LaCe7 (space group Fm-3m) by GGA-PBEsol -> ΔH$_{mix}$ from the Fm$\bar{3}$m end members Ce and La 38.72 meV/atom, electronic DOS in a window of about ±0.4 eV centered on the Fermi energy 2.731 states/eV per atom, highest Γ-point phonon frequency of the simulation cell 139.3 cm^-1